Compound & Space group & System & Theory & Calculated VBM–CBM gap [eV] & measured \\
\hline
Ti2AgAl & P3m1, trigonal & - & r²SCAN+SOC & 0.00 & - \\
TiNb2CN2 & I4/mmm, tetragonal & - & WC & 0.00 & - \\
Al2AsSb & P-4m2, tetragonal & P = 1 GPa & GW (G0W0@PBEsol) & 1.25 & - \\
YScN2 & P3m1, trigonal & - & DFT-HSE06 & 2.22 & - \\
SnSi3 & P3m1, trigonal & +1% equibiaxial strain in (0001) & DFT-PBE & 0.00 & - \\
Pt & Fm-3m, cubic & +3% [110] uniaxial strain & DFT-r2SCAN & 0.00 & unstrained Pt (Fm-3m): band gap = 0 eV (a metal, no gap) \\
Sc3GaN4 & I4/mmm & - & DFT-PBE & 0.60 & - \\
K2S & Fm-3m, cubic & - & r²SCAN+D3(BJ) & 2.86 & - \\